HSE predicts that Hg substituting for Cd in CdZn4SeTe4 (Cm) (1 in 5) has a substitutional energy of 0.76 eV. SevenNet-0+D3(BJ) (machine-learned potential) gives S incorporated on the O sublattice (site 3 of 8) in ordered Mg0.875Zn0.125O (Cm, no. 8) (site fraction 1/32) a substitutional energy of 3.13 eV. rVV10 predicts that Hg incorporated on the In sublattice (site 1 of 4) in ordered In0.5Ga0.5Se0.875Te0.125 (Pm, no. 6) (site fraction 1/8) has a substitutional energy of 1.11 eV. r²SCAN gives Mo incorporated on the vanadium sublattice in AlB2-type vanadium diboride (P6/mmm, no. 191) (site fraction 1/8) a substitutional energy of 1.53 eV. LDA predicts that Sc substituting for Cu in SrCu2O3 (Cmmm) (1 in 12) (remark: doubtful: it includes the strain energy of another functional's geometry) has a substitutional energy of -6.42 eV. PET-OMat-S (machine-learned potential) gives Al incorporated on the Fe sublattice (12-fold site) in Fe2Ge (P-62m, no. 189) (site fraction 1/18) a substitutional energy of 0.20 eV. GGA-PBEsol gives Cl substituting for F in LiBiF4 (I41/a) (1 in 16) a substitutional energy of 2.39 eV. r²SCAN+D3(BJ) gives P incorporated on the Te sublattice (site 2 of 4) in ordered Hf0.5Ti0.5SeTe (P3m1, no. 156) (site fraction 1/12) a substitutional energy of 0.95 eV. GGA-PBEsol predicts that Ru incorporated on the Ti sublattice in MnTiVSe4 (P1, no. 1) (site fraction 1/4) has a substitutional energy of 2.31 eV. vdW-DF3-opt2 gives Pb incorporated on the Mo sublattice in ordered W0.75Mo0.25 (C2/m, no. 12) (site fraction 1/8) (remark: doubtful: it includes the strain energy of another functional's geometry) a substitutional energy of 2.84 eV. HSE predicts that C incorporated on the B sublattice in Sr2Pt6BSb (R-3m, no. 166) (site fraction 1/4) has a substitutional energy of 1.98 eV. MACE-MPA-0 (machine-learned potential) gives Sb incorporated on the Pt sublattice in fluorite-type PtSn2 (Fm-3m, no. 225) (site fraction 1/8) a substitutional energy of 2.45 eV. HSE predicts that Mo incorporated on the Nb sublattice in TiNbCN (I4_1md, no. 109) (site fraction 1/8) has a substitutional energy of 1.83 eV. GGA-PBEsol predicts that Tc substituting for Ru in FeSi-type RuSi (P213) (1 in 16) has a substitutional energy of 0.32 eV. PET-OMat-S (machine-learned potential) predicts that Ga incorporated on the Ge sublattice in Ni5Al2Ge (C2/m, no. 12) (site fraction 1/4) has a substitutional energy of -0.28 eV. GGA-PBEsol gives Sn incorporated on the Al sublattice (site 1 of 2) in TiNbAl2 (I-4m2, no. 119) (site fraction 1/18) a substitutional energy of 0.20 eV. SevenNet-l3i5+D3(BJ) (machine-learned potential) gives C incorporated on the N sublattice (site 4 of 4) in YSc4GaN6 (P2/m, no. 10) (site fraction 1/12) a substitutional energy of 3.46 eV. TM predicts that Cr incorporated on the Hg sublattice in zinc blende mercury selenide (F-43m, no. 216) (site fraction 1/16) (remark: doubtful: it includes the strain energy of another functional's geometry) has a substitutional energy of 0.38 eV. r²SCAN gives Hf incorporated on the Ti sublattice (site 1 of 3) in Ti4Ni3 (R-3, no. 148) (site fraction 1/16) a substitutional energy of 0.69 eV. HSE predicts that Sb incorporated on the S sublattice (site 3 of 3) in Pb6S5Se (Pmmm, no. 47) (site fraction 1/10) (remark: doubtful: it includes the strain energy of another functional's geometry) has a substitutional energy of 2.15 eV. PET-OMAD-S (machine-learned potential) predicts that Au substituting for Pd (site 2 of 7) in Pt3Pd13 (Amm2) (1 in 26) has a substitutional energy of -0.05 eV. GGA-PBEsol gives Mg incorporated on the Mn sublattice in MnBiO4 (Cmmm, no. 65) (site fraction 1/4) a substitutional energy of -1.22 eV. r²SCAN gives Te incorporated on the Sb sublattice in BaMg2Sb2 (C2/c, no. 15) (site fraction 1/16) (remark: doubtful: it includes the strain energy of another functional's geometry) a substitutional energy of 0.14 eV. r²SCAN predicts that P substituting for N (next to 1 Al, 4 Sc and 1 Y) in YSc2AlN4 (Cmmm) (1 in 16) has a substitutional energy of 3.30 eV. HSE predicts that Sn incorporated on the Y sublattice in Y2C3N6 (C2/m, no. 12) (site fraction 1/6) has a substitutional energy of 7.29 eV. MACE-MPA-0 (machine-learned potential) gives Se incorporated on the I sublattice (next to 1 Bi, 4 I, 4 O and 4 Y) in a sheet of YBiO2I2 (site fraction 1/8) a substitutional energy of 0.70 eV. PET-OMat-S+D3(BJ) (machine-learned potential) predicts that I incorporated on the Se sublattice (6-fold site) in Sb2SeTe2 (P-1, no. 2) (site fraction 1/6) has a substitutional energy of 0.15 eV. r²SCAN+rVV10 predicts that B incorporated on the Al sublattice (site 1 of 2) in InAl2As3 (Cc, no. 9) (site fraction 1/12) (remark: doubtful: it includes the strain energy of another functional's geometry) has a substitutional energy of 2.19 eV. optB86b-vdW predicts that Se incorporated on the O sublattice (site 2 of 3) in Ba2Sc2O5 (Pbam, no. 55) (site fraction 1/20) (remark: doubtful: it includes the strain energy of another functional's geometry) has a substitutional energy of 4.47 eV. r²SCAN+SOC predicts that V substituting for Pt (next to 3 Pt and 3 Te) in mitrofanovite Pt3Te4 (R-3m) (1 in 12) (remark: doubtful: it includes the strain energy of another functional's geometry) has a substitutional energy of 0.42 eV. PET-OMat-S (machine-learned potential) gives Pb incorporated on the In sublattice (9-fold site) in CoAuIn3 (P3m1, no. 156) (site fraction 1/18) a substitutional energy of 0.73 eV. HSE predicts that Ag incorporated on the Ru sublattice in BaRuIn3 (R-3m, no. 166) (site fraction 1/7) has a substitutional energy of 1.31 eV.